Simulation summary

- amorphous In-Ga-Zn oxide (In:Ga:Zn = 4:1:1), O atom (bonded to 3 In and 1 Ga; 2.52 Å from the defect) at interstitial H (charge -1; as a hydroxyl; nearest metals Zn at 2.3 Å, In at 2.6 Å, In at 2.6 Å, Zn at 2.9 Å and In at 3.0 Å): LAK on r2SCAN geometries (remark: such values missed their lab check; a learned potential made the glass; it may ionize in a larger cell; metals trap two of the electrons, and in HSE06 such forms are almost never as stable as charge +1; the sign means little, as η is near 1) nuclear quadrupole coupling constant C_Q of ¹⁷O -2.70 MHz
- reaction SiH₂Cl₂* → SiHCl₂* + H* on Si-terminated IrSi(011) (axes b < a < c) precovered with 19.1 Ir per nm², 1.57 nm² cell: harmonic transition-state theory on r2SCAN+rVV10//rev-vdW-DF2 (remark: the same calculation in rev-vdW-DF2 missed its lab check on clean surfaces' barriers; the saddle is mainly another motion than the bond's breaking) log10 of the reaction probability per incident gas molecule at 300 °C 0.0